Task: estimate the r2SCAN+SOC result for Sr2MgAu in No. 160.
Answer: density of states within about 0.2 eV of the Fermi level 0.709 states/eV per atom and mean Fermi velocity 4.673 10⁵ m/s

Q: What does DFT (r2SCAN) give for Ru2Cu in No. 139 (in the unit cell of Ru2Pt)?
A: The density of states within about 0.2 eV of the Fermi level is 0.889 states/eV per atom, the mean Fermi velocity is 4.861 10⁵ m/s, the Drude plasma energy (mean over directions) is 6.730 eV, the Drude plasma energy (in the basal plane) is 7.327 eV, the Drude plasma energy (along c) is 5.340 eV and the resistivity times mean free path, ρλ (mean over directions) is 6.053 10⁻¹⁶ Ω m².

Task: estimate the DFT (r2SCAN) result for rutile ruthenium dioxide (under +1.8% shear between [110] and [001]) (remark: doubtful: the average over energy may be far from the value at the Fermi level itself, and can even change the other way).
Answer: density of states within about 0.2 eV of the Fermi level 0.510 states/eV per atom

Q: What does hybrid DFT (HSE06) give for TaGe in No. 156?
A: The density of states within about 0.2 eV of the Fermi level is 0.507 states/eV per atom.